Compound & Space group & Theory & ΔH$_f$ [eV/atom] \\
\hline
InCo$_2$Ge$_2$ & P$\bar{3}$m1, No. 164 & TM & -0.12 \\
SnAu$_2$Cd & Pm, No. 6 & DFT (PBEsol) & -0.17 \\